Simulation summary

Within PBEsol, Ru₃Os₆Ga₃Al₃GeSi₈ (P1̄) is found to have a mass density of 9.92 g/cm^3 and an energy above the lowest-energy combination of other phases of 21 meV per atom.
HgZnSe₂ (I4̄2d) (temperature: 300) was studied in r2SCAN+rVV10, where its max. principal κ_L (300 K, BTE, r2SCAN) equals 0.93 W/(m·K), its r2SCAN-BTE orientationally averaged lattice thermal conductivity at 300 K in the isotopically pure limit equals 0.88 W/(m·K), its τ_4ph⁻¹/τ_tot⁻¹ for heat-carrying modes (r2SCAN-BTE, T = 300 K) equals 35.1 %, its κ-weighted median phonon MFP (r2SCAN, BTE, 300 K) equals 11.8 nm, its a-axis lattice thermal conductivity at 300 K (r2SCAN, phonon BTE) equals 0.84 W/(m·K) and its lattice contribution to the thermal conductivity along b at 300 K (Boltzmann transport, r2SCAN meta-GGA) equals 0.84 W/(m·K).
Within r2SCAN, LiAu₅Si (P4/mmm) is found to have a root-mean-square Fermi speed ⟨v_F²⟩^(1/2) of 10.93 10⁵ m/s, a plasma energy along the a direction of 7.01 eV, a b-axis plasma energy ħω_p of 7.01 eV and a plasma frequency ω_p along c of 7.00 eV.
LiNbN₂ (I4₁/amd) was studied in r2SCAN, where its atomic volume equals 10 A^3/atom.
Within r2SCAN, LaPt₄Ag (F4̄3m) is found to have an enthalpy of formation of -0.8 eV per atom.
Within r2SCAN, Al (P6₃/mmc) is found to have an enthalpy of formation of 0.0 eV per atom.
ScTaO4 (Cmmm) was studied in r2SCAN+U, where its atomic volume equals 12 A^3/atom.
Within r2SCAN+rVV10, CsNaSn₂Sb₂ (R3m) is found to have a magnetic moment per atom of 0.0 Bohr magnetons per atom.
Zn₂GaAl (R3̄m) was studied in r2SCAN+rVV10, where its mass density equals 6.15 g/cm^3, its cohesive energy equals 2.47 eV per atom and its density of states at the Fermi energy equals 0.282 per eV per atom.
Within r2SCAN+rVV10, NaBi₃S₄ (Pm3̄m) is found to have a magnetic moment per atom of 0.0 Bohr magnetons per atom.
Within Boltzmann equation in r2SCAN+U, with K's mass set to 85.5, K₃MoO₄ (P2₁/c) (temperature: 300, mass of: K, mass: 85.5) (remark: without scattering by spins) is found to have a r2SCAN+U phonon thermal conductivity in the b direction at 300 K from the Boltzmann transport equation with one element's atomic mass changed of 0.72 W/(m·K) and a c-axis lattice thermal conductivity at 300 K from the Boltzmann transport equation in r2SCAN+U with the atomic mass of one element modified of 0.54 W/(m·K).
Within r2SCAN+rVV10, Pb₄HfS₆ (R3̄c) is found to have an enthalpy of formation of -0.9 eV per atom.
Within r2SCAN, Cs₄CaP (P4/nmm) is found to have an enthalpy of formation of -0.5 eV per atom.
Within phonons alone in r2SCAN, at 300 K, Ti₄GeB₄N (P6₃/mmc) is found to have an electron mean free path λ at 300 K (r2SCAN) of 5.3 nm.
Within r2SCAN, Sc₄AlN₄ (I4/mmm) is found to have a modulus of rigidity of 150 GPa and a modulus of elasticity of 356 GPa.
Sc2SnTe3Se (R3m) was studied in r2SCAN, where its atomic volume equals 30 A^3/atom.